{"formula": "isolated neutral C–Ni atom pair", "case": "lowest-energy electronic solution found, head-on encounter, energy as E_CM", "xc": "scalar-relativistic PBE0", "remark": "not checked against measurements", "distance of closest approach r_0 at E = 1 eV [Å]": 1.229, "distance of closest approach r_0 at E = 3 eV [Å]": 1.174, "distance of closest approach r_0 at E = 10 eV [Å]": 1.051, "distance of closest approach r_0 at E = 30 eV [Å]": 0.886, "distance of closest approach r_0 at E = 100 eV [Å]": 0.690, "distance of closest approach r_0 at E = 300 eV [Å]": 0.524}
{"formula": "a-InGaZnO4 (cooling rate 3 K/ps)", "case": "O atom (bonded to 1 Ga and 3 Zn; 3.30 Å from the defect) at an O vacancy (charge 0; the missing O was bonded to 2 Ga and 1 Zn; nearest metals Ga at 1.4 Å, Zn at 1.4 Å, Ga at 2.1 Å, Zn at 3.5 Å and Zn at 3.6 Å)", "xc": "LAK on r2SCAN geometries", "remark": "such values missed their lab check; a learned potential made the glass", "¹⁷O QCC (C_Q) [MHz]": -2.53}